Simulation summary

At the r2SCAN meta-GGA level, Pb₇SnS₂Se₄Te₂ (space group I4/mmm) (remark: doubtful: the cell and its end members may not have kept one structure) shows an E_mix (ref. Sn₄SSe₂Te and Pb₄SSe₂Te, both P4/mmm) of 8.262 meV atom⁻¹.